Calculated properties

formula & method & remark & thermodynamic energy threshold E$_{thr}$ at 0 K [eV] \\
\hline
the gas-phase dissociative ionization e⁻ + Ga(NH3) → Ga + NH3⁺ + 2 e⁻ & B2GP-PLYP-D3(BJ)//ωB97X-D3(BJ) & not checked against measurements & 10.41 \\
gas-phase dissociative electron attachment e⁻ + Zr(MeCp)2 → Zr(MeCp) + MeCp⁻ & r2SCAN-D4//ωB97X-D3(BJ) & not checked against measurements; a ground state's spin is unsure & 3.00 \\